At the r2SCAN on HSE06 geometries level, the carbon-silicon pair (C_{O}–Si_{Hf}) in monoclinic hafnium(IV) oxide [P2₁/c] (charge -1, spin 1/2, on the O site with 4 Hf at a mean 2.20 Å, about C1 symmetry, nucleus: C with 1 Si at 1.85 Å and 3 Hf at 2.33 to 2.51 Å, part of the defect and with the most spin) (remark: this charge is never the stable one) shows a N↑ − N↓ in the atom's Voronoi cell of 0.709 electrons.
According to r2SCAN on HSE06 geometries, the chlorine-gallium pair (Cl_{C}–Ga_{Si}) in 4H-carborundum (4H polytype, charge +1, spin 1/2, on the hexagonal site of C and the hexagonal site of Si, about Cs symmetry, nucleus: C with 4 Si at 1.83 to 1.91 Å, 1.83 Å from the atom with the most spin) has a N↑ − N↓ in the atom's Voronoi cell of 0.027 electrons.
According to PBEsol on HSE06 geometries, Sn on Si's site next to interstitial Cu in diamond cubic Si [Fd-3m] (charge 0, spin 1/2, about C2v symmetry, nucleus: Si with 4 Si at 2.36 to 2.39 Å and 1 Cu at 2.44 Å, 2.44 Å from the atom with the most spin, mean of 2 alike) (remark: probably depends on the cell's size) has a N↑ − N↓ in the atom's Voronoi cell of 0.018 electrons.
According to HSE06 hybrid DFT, the magnesium-silicon pair (Mg_{Al}–Si_{Al}) in α-aluminum(III) oxide (charge -1, spin 1/2, about C1 symmetry, nucleus: Si with 3 O at 1.69 to 1.74 Å, part of the defect and with the most spin) (remark: this charge is never the stable one) has a N↑ − N↓ in the atom's Voronoi cell of 0.516 electrons, a PAW-sphere s spin population of the atom of 0.254 electrons, a PAW-sphere p spin population of the atom of 0.141 electrons and an integrated d spin density inside the atomic PAW sphere of 0.007 electrons.
At the DD-PBE0 on HSE06 geometries level, the carbon-titanium pair (C_{Si}–Ti_{Si}) in β-trisilicon tetranitride (charge -3, spin 1/2, about C1 symmetry, nucleus: Si with 4 N at 1.67 to 1.76 Å, 3.32 Å from the atom with the most spin) shows a N↑ − N↓ in the atom's Voronoi cell of 0.005 electrons.
According to HSE06 hybrid DFT, the hafnium-zirconium pair (Hf_{Y}–Zr_{Y}) in C-type yttrium sesquioxide (charge +1, spin 1/2, on the Y site with 6 O at a mean 2.28 Å and the Y site with 6 O at a mean 2.28 Å, about C1 symmetry, nucleus: Zr with 6 O at 2.11 to 2.26 Å, part of the defect and with the most spin) has a N↑ − N↓ in the atom's Voronoi cell of 0.302 electrons, a PAW-sphere s spin population of the atom of 0.028 electrons, a PAW-sphere p spin population of the atom of 0.004 electrons, an integrated d spin density inside the atomic PAW sphere of 0.151 electrons and a Nf↑ − Nf↓ in the atom's PAW sphere of 0.001 electrons.
At the PBEsol on HSE06 geometries level, a potassium substitutional on aluminum (K_{Al}) in aluminium nitride (AlN) (charge +1, spin 3/2, about C3v symmetry, nucleus: Al with 4 N at 1.86 to 1.89 Å, 1.89 Å from the atom with the most spin, mean of 6 alike) (remark: a state with opposed spins is lower; the ground state is unsure) shows a N↑ − N↓ in the atom's Voronoi cell of -0.001 electrons.
According to PBEsol on HSE06 geometries, a nickel substitutional on lanthanum (Ni_{La}) in hexagonal lanthanum sesquioxide (charge +1, spin 2, about Cs symmetry, nucleus: La with 7 O at 2.32 to 2.68 Å, 5.97 Å from the atom with the most spin) (remark: a lower, rearranged state exists) has a N↑ − N↓ in the atom's Voronoi cell of 0.009 electrons.
At the PBEsol on HSE06 geometries level, a palladium substitutional on gallium (Pd_{Ga}) in gallium mononitride (GaN) (charge +1, spin 1, about C3v symmetry, nucleus: Pd with 4 N at 1.97 to 2.06 Å, part of the defect and with the most spin) shows a N↑ − N↓ in the atom's Voronoi cell of 0.763 electrons.
At the HSE06 hybrid DFT level, the vacancy-hydrogen pair (v_{Ga}–Hᵢ) in gallium monophosphide (GaP) (charge -1, spin 1/2, about Cs symmetry, nucleus: Ga with 4 P at 2.35 to 2.38 Å, 2.35 Å from the atom with the most spin) shows a N↑ − N↓ in the atom's Voronoi cell of 0.005 electrons, a PAW-sphere s spin population of the atom of -0.004 electrons, a PAW-sphere p spin population of the atom of -0.006 electrons and an integrated d spin density inside the atomic PAW sphere of 0.010 electrons.
According to r2SCAN on HSE06 geometries, the silicon-yttrium pair (Si_{Zr}–Y_{Zr}) in monoclinic zirconium(IV) oxide (charge 0, spin 1/2, about C1 symmetry, nucleus: Y with 7 O at 2.14 to 2.39 Å, part of the defect, 4.01 Å from the atom with the most spin) (remark: a lower, rearranged state exists) has a N↑ − N↓ in the atom's Voronoi cell of 0.000 electrons.
According to DD-PBE0 on HSE06 geometries, a manganese substitutional on tin (Mn_{Sn}) in rutile tin(IV) oxide (charge -1, spin 2, about C2h symmetry, nucleus: Sn with 6 O at 2.00 to 2.08 Å, 3.71 Å from the atom with the most spin, mean of 2 alike) has a N↑ − N↓ in the atom's Voronoi cell of 0.003 electrons.
According to r2SCAN on HSE06 geometries, Fe on C's site in C [Fd-3m] (charge +1, spin 1/2, about D2d symmetry, nucleus: C with 4 C at 1.54 Å, 3.56 Å from the atom with the most spin, mean of 2 alike) has a N↑ − N↓ in the atom's Voronoi cell of 0.000 electrons.
At the HSE06 hybrid DFT level, a scandium substitutional on hafnium (Sc_{Hf}) in ordered Hf₀.₅Zr₀.₅O₂ [Pc] (polar orthorhombic phase, Hf and Zr in alternate (001) planes, charge +1, spin 1, about C1 symmetry, nucleus: Hf with 7 O at 2.02 to 2.25 Å, 2.25 Å from the atom with the most spin) (remark: a lower, rearranged state exists) shows a N↑ − N↓ in the atom's Voronoi cell of -0.012 electrons, a PAW-sphere p spin population of the atom of -0.001 electrons and an integrated d spin density inside the atomic PAW sphere of -0.012 electrons.